When In2AlGa2P4As [Cm] (+1.2% uniaxial strain along [100]) is calculated with PBEsol, the mean electron effective mass is 0.09 m_e.